DFT results

tetragonal PtPdSi (P4/nmm) by PBEsol -> frequency of the lowest Γ-point optical mode (negative values denote imaginary frequencies) 34.31 cm-1
tetragonal RbKLi2Se2 (P4mm), (110) biaxial strain, ε∥ = +3%, ε⊥ = 0 by r2SCAN -> frequency of the lowest Γ-point optical mode (negative values denote imaginary frequencies) 68.40 cm-1, relative permittivity εr (electronic contribution, averaged over directions) 3.682, mean long-wavelength refractive index 1.919
A15 Nb3Rh, uniaxial strain ∥ [110]: +1%, transverse dimensions constant by PBEsol -> frequency of the lowest Γ-point optical mode (negative values denote imaginary frequencies) 104.6 cm-1
monoclinic Ga2AlInAs3Sb (Cm), under biaxial strain of +1% in the (100) plane by r2SCAN -> frequency of the lowest Γ-point optical mode (negative values denote imaginary frequencies) 67.87 cm-1
BaCdSe2 (P63/mmc) by HSE12+SOC -> frequency of the lowest Γ-point optical mode (negative values denote imaginary frequencies) 37.42 cm-1
SiSe2 (P6322) by SevenNet-l3i5 (machine-learned potential) -> frequency of the lowest Γ-point optical mode (negative values denote imaginary frequencies) -79.32 cm-1
Mg3HgS4 (P-43m), at 3 GPa by r2SCAN -> frequency of the lowest Γ-point optical mode (negative values denote imaginary frequencies) 50.40 cm-1, lattice thermal conductivity at 300 K, averaged over x, y and z 4.602 W/m·K, mean κ_lat of the monoisotopic crystal at T = 300 K 4.686 W/m·K
monoclinic Ag4SiGeSe6 (Cm) by MACE-MPA-0 (machine-learned potential) -> frequency of the lowest Γ-point optical mode (negative values denote imaginary frequencies) 23.87 cm-1
K2AgSbO4 (I-4) by PBEsol -> frequency of the lowest Γ-point optical mode (negative values denote imaginary frequencies) -44.54 cm-1
orthorhombic In3Ga2P3As2 (Imm2), under biaxial strain of +1% in the (001) plane by MACE-MPA-0+D3(BJ) (machine-learned potential) -> frequency of the lowest Γ-point optical mode (negative values denote imaginary frequencies) 53.13 cm-1
Ni2CuSb (Fm-3m) by BEEF-vdW -> frequency of the lowest Γ-point optical mode (negative values denote imaginary frequencies) 144.5 cm-1
orthorhombic WVC2 (Pmm2) by HISS -> frequency of the lowest Γ-point optical mode (negative values denote imaginary frequencies) 192.3 cm-1